Simulation summary

CoGaRhZn in F-43m
functional: AM05
DOS within ~0.4 eV of E_F: 0.639 states/eV per atom

Cu7Ni5 in P3m1, substitutional palladium impurity at the copper site (Pd_Cu) (site 1 of 7), 14.3% Pd
functional: DFT (r2SCAN)
DOS within ~0.4 eV of E_F: 0.770 states/eV per atom
degree of spin polarisation around E_F: -56.10 %
largest on-site spin moment: 0.779 μB

Y2ScZn in P4mm, Ca substituting for Y (next to 1 Sc, 8 Y and 4 Zn), 1 in 16
functional: r²SCAN+SOC
DOS within ~0.4 eV of E_F: 1.174 states/eV per atom

Ag7Al3 in P-1, substitutional zinc impurity at the aluminum site (Zn_Al) (next to 12 Ag), 1 in 9
functional: vdW-DF2
DOS within ~0.4 eV of E_F: 0.280 states/eV per atom

Co9GdSi2 in I41/amd, substitutional palladium impurity at the cobalt site (Pd_Co) (12-fold site), 1 in 18
functional: DFT (PBEsol)
DOS within ~0.4 eV of E_F: 1.189 states/eV per atom
degree of spin polarisation around E_F: -35.39 %
total magnetic moment per cell: 30.53 μB
largest on-site spin moment: 6.854 μB

Au3Pt in Pmmm, neutral gold-site vacancy (V_Au) (next to 10 Au and 2 Pt), 32-atom cell
functional: r²SCAN+SOC
DOS within ~0.4 eV of E_F: 0.452 states/eV per atom

Y4ZnSe3 in I4/mmm, P substituting for Se (site 1 of 2), 1 in 12
functional: r²SCAN+D3(BJ)
DOS within ~0.4 eV of E_F: 0.475 states/eV per atom

Ga2La2Zn3 in C2/m
functional: optB86b-vdW
DOS within ~0.4 eV of E_F: 0.616 states/eV per atom

In4Sn5 in I4/mmm, neutral tin-site vacancy (V_Sn) (next to 6 In and 6 Sn), 27-atom cell
functional: DFT (PBEsol)
DOS within ~0.4 eV of E_F: 0.485 states/eV per atom

Ge3La2Rh4Si in P-4m2, substitutional silver impurity at the rhodium site (Ag_Rh) (site 1 of 3), 1 in 16
functional: DFT (r2SCAN)
DOS within ~0.4 eV of E_F: 0.600 states/eV per atom

GaMg3Zn8 in Cm
functional: HSEsol
DOS within ~0.4 eV of E_F: 0.244 states/eV per atom

tetragonal iron disilicide
functional: HSEsol
DOS within ~0.4 eV of E_F: 0.265 states/eV per atom

AsCu3Te4 in I-42m, substitutional bismuth impurity at the arsenic site (Bi_As), 1 in 4
functional: hybrid DFT (HSE06)
DOS within ~0.4 eV of E_F: 0.194 states/eV per atom

Mg14SnY in P-6m2, neutral magnesium-site vacancy (V_Mg) (next to 10 Mg and 2 Y), 32-atom cell
functional: AM05
DOS within ~0.4 eV of E_F: 0.542 states/eV per atom

Cu6Pd6Y in C2/m, neutral boron interstitial (B_i), 26-atom cell
functional: DFT (r2SCAN)
DOS within ~0.4 eV of E_F: 0.327 states/eV per atom

Sn4Ge3 in P1
functional: DFT (PBEsol)
DOS within ~0.4 eV of E_F: 0.119 states/eV per atom